First-principles data

orthorhombic TiMg₂O₄ (space group #74) (-0.8% biaxial strain parallel to (010)) was studied in PET-OMAD-S (machine-learned potential), where its energy relative to the unstrained cell equals 1.275 meV/atom and its mean in-plane stress, positive in tension equals -2.354 GPa.
Within Stillinger-Weber (force field), metacinnabar (HgS) ([111] axis strained uniaxially by -3.6%) is found to have an energy relative to the unstrained cell of 7.825 meV/atom and a uniaxial stress, positive in tension of -2.701 GPa.
Within SevenNet-l3i5 (machine-learned potential), tetragonal Cu₃CoTi₄ (space group #107) (-1.6% biaxial strain parallel to (001)) is found to have an energy relative to the unstrained cell of 3.293 meV/atom and a mean in-plane stress, positive in tension of -2.264 GPa.
Within BLYP, rhombohedral NiPtTi₂Si₂ (space group #160) (uniaxial [112̄0] strain of +2.4%, laterally clamped) is found to have an energy relative to the unstrained cell of 6.433 meV/atom and a uniaxial stress, positive in tension of 5.364 GPa.
NbW3Mo (space group Fmm2) (+1% uniaxial strain along [010]) was studied in GGA-PBEsol (remark: doubtful), where its energy relative to the unstrained cell equals 1.520 meV/atom.
rhombohedral CuO (space group #160) (+2.4% biaxial (0001) strain at constant perpendicular cell length) was studied in SevenNet-0 (machine-learned potential), where its energy relative to the unstrained cell equals 10.73 meV/atom and its mean in-plane stress, positive in tension equals 5.938 GPa.
Mg2Pt4B (space group Cmmm) (-3% biaxial strain in the (001) plane, other dimensions held) was studied in PET-OMAD-S (machine-learned potential), where its energy relative to the unstrained cell equals 37.35 meV/atom and its mean in-plane stress, positive in tension equals -14.86 GPa.
tetragonal LiBGeO₄ (space group #82) (-0.5% biaxial strain parallel to (110)) was studied in GGA-PBEsol, where its energy relative to the unstrained cell equals 0.416 meV/atom and its mean in-plane stress, positive in tension equals -0.929 GPa.